Task: estimate the ωB97M-V//PBE0-D3(BJ) result for the gas-phase reaction AlBr3 + HF → AlFBr2 + HBr (remark: not checked against measurements; the saddle lies below the separated products; the reactants first form a complex; the barrier from the reactants' complex may be much higher).
Answer: single-step enthalpy barrier at 298 K from separated reactants -35.8 kJ/mol, Gibbs free energy of activation at 298 K and 1 bar (one step, relative to separated reactants) 4 kJ/mol, Gibbs free energy of activation at 500 K and 1 bar (one step, relative to separated reactants) 33 kJ/mol and Gibbs free energy of activation at 700 K and 1 bar (one step, relative to separated reactants) 61 kJ/mol

Q: What does PW6B95-D3(BJ)//ωB97X-D3(BJ) give for the gas-phase silylation Sc(MeCp)3 + SiH4 → Sc(MeCp)2(SiH3) + MeCpH (MeCpH: 1-methylcyclopentadiene) (remark: not checked against measurements; the saddle lies below the separated products)?
A: The ΔH‡(298 K) relative to separated reactants on the singlet surface is 91.5 kJ/mol.